Simulation summary

crystal & space group & case & functional & remark & E$_f$ [eV] \\
\hline
Pd$_2$As & Cc & neutral vacancy on the palladium sublattice (V$_{Pd}$) (next to 4 As and 8 Pd), 36-atom cell, As-rich growth conditions & DFT (PBEsol) & - & 0.50 \\
La$_2$Cu$_3$Ga$_4$Al & P$\bar{4}$m2 & neutral vacancy on the gallium sublattice (V$_{Ga}$) (site 2 of 3), pure-element reservoirs, 30-atom supercell & hybrid DFT (HSE06) & doubtful: it includes the strain energy of another functional's geometry & 1.96 \\
Ti$_5$GeSi$_2$ & Ama2 & neutral vacancy on the germanium sublattice (V$_{Ge}$), pure-element reservoirs, 32-atom supercell & optB88-vdW & doubtful: it includes the strain energy of another functional's geometry & 3.49 \\
Mo$_2$NiAl$_9$ & P1 & neutral antisite molybdenum on the aluminum sublattice (Mo$_{Al}$) (site 5 of 5), pure-element reservoirs, 36-atom supercell & MS-B86bl & doubtful: it includes the strain energy of another functional's geometry & 0.62 \\
HfNi9Si2 & P4/mmm & neutral Si vacancy, 48-atom cell, from the pure elements & r2SCAN+SOC & doubtful: it includes the strain energy of another functional's geometry & 3.45 \\
HfZrCu$_6$ & Pmm2 & neutral vacancy on the zirconium sublattice (V$_{Zr}$), pure-element reservoirs, 32-atom supercell & hybrid DFT (HSE06) & doubtful: it includes the strain energy of another functional's geometry & 2.20 \\
LaZrGe & P4/nmm & neutral lanthanum self-interstitial (La$_{i}$), pure-element reservoirs, 24-atom supercell & vdW-DF & doubtful: it includes the strain energy of another functional's geometry & 2.87 \\
Ca$_2$Ir$_4$ZnGa$_3$ & P$\bar{4}$m2 & neutral vacancy on the iridium sublattice (V$_{Ir}$) (site 2 of 3), pure-element reservoirs, 40-atom supercell & DFT (r2SCAN) & - & 1.30 \\
CaScS$_2$ & R$\bar{3}$m & neutral interstitial nitrogen (N$_{i}$), pure-element reservoirs, 28-atom supercell & DFT (PBEsol) & - & 1.21 \\
InGa$_2$AlSb$_4$ & P$\bar{4}$2m & neutral vacancy on the indium sublattice (V$_{In}$), pure-element reservoirs, 32-atom supercell & PET-OMAD-S (machine-learned potential) & - & 2.07 \\
Sc$_3$Ge$_2$ & R$\bar{3}$ & neutral vacancy on the scandium sublattice (V$_{Sc}$) (13-fold site), 30-atom cell, Sc-rich growth conditions & DFT (PBEsol) & - & 2.77 \\
Ti$_3$InN & Cmmm & neutral nitrogen self-interstitial (N$_{i}$), pure-element reservoirs, 30-atom supercell & PET-MAD-S 1.6 (machine-learned potential) & - & -1.62 \\
Pd$_5$CuSe$_8$ & I$\bar{4}$m2 & neutral vacancy on the palladium sublattice (V$_{Pd}$) (4-fold site), pure-element reservoirs, 28-atom supercell & r2SCAN+SOC & doubtful: it includes the strain energy of another functional's geometry & 0.59 \\
BaPt4Al6 & P-6m2 & neutral Pt vacancy (8-fold site), 33-atom cell, from the pure elements & DFT (r2SCAN) & - & 2.89 \\
In$_2$Ga$_2$SSe$_3$ & P3m1 & neutral sulfur self-interstitial (S$_{i}$), pure-element reservoirs, 48-atom supercell & HSE06+D3(BJ) & doubtful: it includes the strain energy of another functional's geometry & 1.05 \\
Ba$_3$ScTi$_2$O$_9$ & P$\bar{3}$m1 & neutral vacancy on the oxygen sublattice (V$_{O}$) (next to 1 Sc and 1 Ti), pure-element reservoirs, 30-atom supercell & MACE-MPA-0 (machine-learned potential) & - & 0.96 \\
Sr2AgCu3As4 & P-4m2 & neutral As vacancy (site 2 of 3), 30-atom cell, from the pure elements & DFT (PBEsol) & - & 0.83 \\
Ta$_3$VN$_4$ & P$\bar{6}$m2 & neutral antisite tantalum on the vanadium sublattice (Ta$_{V}$), pure-element reservoirs, 32-atom supercell & DFT (PBEsol) & - & -0.23 \\
Ti$_3$Rh$_2$In$_3$ & P$\bar{6}$2m & neutral interstitial boron (B$_{i}$), pure-element reservoirs, 24-atom supercell & hybrid DFT (HSE06) & doubtful: it includes the strain energy of another functional's geometry & 0.96 \\
ScIn$_4$AlN$_6$ & C2 & neutral vacancy on the nitrogen sublattice (V$_{N}$) (next to 3 In and 1 Sc), pure-element reservoirs, 36-atom supercell & hybrid DFT (HSE06) & - & 2.03 \\
MgCo$_6$Zn$_6$ & Immm & neutral antisite cobalt on the zinc sublattice (Co$_{Zn}$) (site 2 of 3), pure-element reservoirs, 26-atom supercell & DFT (PBEsol) & - & 0.69 \\
Mg$_2$ZrPt$_3$ & P$\bar{3}$m1 & neutral antisite zirconium on the platinum sublattice (Zr$_{Pt}$) (next to 4 Mg and 4 Zr), pure-element reservoirs, 36-atom supercell & hybrid DFT (HSE06) & doubtful: it includes the strain energy of another functional's geometry & 3.13 \\
MgAg$_3$ZnGa & P2$_1$/m & neutral antisite zinc on the gallium sublattice (Zn$_{Ga}$), pure-element reservoirs, 36-atom supercell & r2SCAN+D3(BJ)-ATM & - & 0.02 \\
TiHf$_5$C$_5$N & P2/m & neutral nitrogen self-interstitial (N$_{i}$), pure-element reservoirs, 24-atom supercell & DFT (r2SCAN) & - & 3.14 \\
NbW$_2$MoCo$_8$ & P3m1 & neutral vacancy on the tungsten sublattice (V$_{W}$) (next to 12 Co, 1 Mo and 3 W), pure-element reservoirs, 36-atom supercell & DFT (r2SCAN) & doubtful: the cells may be in different spin or electronic states, so their differences needn't come from the stated change & -1.01 \\
Sc$_2$ZrS$_3$ & P6$_3$/mmc & neutral vacancy on the scandium sublattice (V$_{Sc}$), pure-element reservoirs, 36-atom supercell & DFT (PBEsol) & - & 1.21 \\
Sn$_2$GeSi & P6$_3$mc & neutral vacancy on the tin sublattice (V$_{Sn}$) (next to 1 Ge and 3 Sn), pure-element reservoirs, 32-atom supercell & hybrid DFT (HSE06) & doubtful: it includes the strain energy of another functional's geometry & 1.15 \\
CdAl2SnO6 & R3 & neutral Cd vacancy, 40-atom cell, from the pure elements & r2SCAN+D3(BJ) & - & 6.07 \\
Sr$_3$NbTi$_2$O$_9$ & Cmmm & neutral vacancy on the oxygen sublattice (V$_{O}$) (site 2 of 4), pure-element reservoirs, 30-atom supercell & DFT (PBEsol) & - & 5.96 \\
YPdAl5 & P4/mmm & neutral Pd vacancy, 28-atom cell, from the pure elements & DFT (r2SCAN) & - & 3.34 \\
RhZn$_2$Al$_6$ & P31m & neutral vacancy on the aluminum sublattice (V$_{Al}$) (13-fold site), pure-element reservoirs, 27-atom supercell & r2SCAN+D3(BJ) & - & 0.69 \\
HfZr$_3$NbN$_5$ & R3m & neutral vacancy on the nitrogen sublattice (V$_{N}$) (site 4 of 5), pure-element reservoirs, 30-atom supercell & MACE-MPA-0 (machine-learned potential) & - & 2.84 \\